{"compound": "MnBiInTe4", "space_group": "#160", "system": "sheet, 1L", "method": "PBE+D3(BJ)", "density of states within about 0.2 eV of the Fermi energy [states/eV per atom]": 0.279, "spin polarisation near the Fermi level [%]": 28.38, "maximum site-projected spin moment [μB]": 4.117}
{"compound": "o-ZrRuP(001) surface", "system": "10.9-Å-thick slab", "method": "PBE", "density of states within about 0.2 eV of the Fermi energy [states/eV per atom]": 0.757}
{"compound": "beta-tin-type InSb(100) surface", "space_group": "#119", "system": "14.5-Å-thick slab", "method": "PBEsol", "density of states within about 0.2 eV of the Fermi energy [states/eV per atom]": 0.478}
{"compound": "Nb2AsP(010) surface", "space_group": "#44", "system": "5.2-Å-thick slab", "method": "LDA", "density of states within about 0.2 eV of the Fermi energy [states/eV per atom]": 0.958}
{"compound": "Mo6C5(110) surface", "space_group": "#12", "system": "4.4-Å-thick slab", "method": "r²SCAN", "density of states within about 0.2 eV of the Fermi energy [states/eV per atom]": 0.712}
{"compound": "SrSnP", "system": "(100) film, about 9 Å thick, orientation given in the ordered crystal's axes, with cadmium in place of the outermost tin", "method": "PBE+SOC", "density of states within about 0.2 eV of the Fermi energy [states/eV per atom]": 0.420}
{"compound": "HfPtSe3Te", "space_group": "#6", "system": "sheet, 1L", "method": "rev-vdW-DF2", "density of states within about 0.2 eV of the Fermi energy [states/eV per atom]": 0.304}
{"compound": "RuCuAl4(100) surface", "space_group": "#129", "system": "4.1-Å-thick slab", "method": "PBE", "density of states within about 0.2 eV of the Fermi energy [states/eV per atom]": 0.604}
{"compound": "B2 AlNi(110) surface", "space_group": "#221", "system": "22.5-Å-thick slab", "method": "LDA", "density of states within about 0.2 eV of the Fermi energy [states/eV per atom]": 0.450}
{"compound": "W2SiGe3(010) surface", "space_group": "#38", "system": "9.4-Å-thick slab", "method": "LDA", "density of states within about 0.2 eV of the Fermi energy [states/eV per atom]": 0.584}
{"compound": "Ir2NiSi6(100) surface", "space_group": "#139", "system": "5.9-Å-thick slab", "method": "r²SCAN", "density of states within about 0.2 eV of the Fermi energy [states/eV per atom]": 0.343}
{"compound": "W3Ge2Si4(001) surface", "space_group": "#12", "system": "13.7-Å-thick slab", "method": "PBEsol", "density of states within about 0.2 eV of the Fermi energy [states/eV per atom]": 0.517}
{"compound": "CoZn(10-10) surface", "space_group": "#191", "system": "11.3-Å-thick slab", "method": "revPBE", "density of states within about 0.2 eV of the Fermi energy [states/eV per atom]": 0.811, "spin polarisation near the Fermi level [%]": -63.61, "maximum site-projected spin moment [μB]": 1.483}
{"compound": "In2CN", "space_group": "R-3m", "system": "(11-20) surface, 5.0 Å film", "method": "PBE", "density of states within about 0.2 eV of the Fermi energy [states/eV per atom]": 0.600}
{"compound": "PdZn", "space_group": "R-3m", "system": "(11-20) surface, 8.5 Å film", "method": "LDA", "density of states within about 0.2 eV of the Fermi energy [states/eV per atom]": 0.357}
{"compound": "TaWSi4", "space_group": "#65", "method": "revPBE", "density of states within about 0.2 eV of the Fermi energy [states/eV per atom]": 0.234}